Calculated properties

monoclinic ordered Hf0.5Ti0.5Nb2Ga3 (C2/m, no. 12) was studied in TM, where its density of electronic states g(E) within roughly 0.4 eV on either side of the Fermi level equals 0.476 states/eV per atom.
tetragonal ScPd5Si (P4/mmm, no. 123) was studied in PBEsol, where its density of electronic states g(E) within roughly 0.4 eV on either side of the Fermi level equals 0.226 states/eV per atom.
A chlorine-on-selenium substitution in tetragonal Cu2PdGeSe4 (I-42m, no. 121) (sublattice concentration 1/16) was studied in PBEsol, where its density of electronic states g(E) within roughly 0.4 eV on either side of the Fermi level equals 0.481 states/eV per atom.
A neutral tin self-interstitial in monoclinic Ag4GaSn (C2/m, no. 12) (24 atoms per supercell) was studied in r²SCAN, where its density of electronic states g(E) within roughly 0.4 eV on either side of the Fermi level equals 0.272 states/eV per atom.
Within vdW-DF2, a neutral vacancy on the nickel sublattice in orthorhombic Ca2Ni2Zn (Immm, no. 71) (40 atoms per supercell) is found to have a density of electronic states g(E) within roughly 0.4 eV on either side of the Fermi level of 0.547 states/eV per atom.
A neutral platinum self-interstitial in tetragonal ScPt5Si (P4/mmm, no. 123) (28 atoms per supercell) was studied in PBEsol, where its density of electronic states g(E) within roughly 0.4 eV on either side of the Fermi level equals 0.421 states/eV per atom.
An antimony-on-selenium substitution in famatinite-type Cu3AsSe4 (sublattice concentration 1/16) was studied in r²SCAN, where its density of electronic states g(E) within roughly 0.4 eV on either side of the Fermi level equals 0.363 states/eV per atom.
tetragonal Mo4Al3 (I4/mmm, no. 139) was studied in r²SCAN, where its density of electronic states g(E) within roughly 0.4 eV on either side of the Fermi level equals 0.495 states/eV per atom.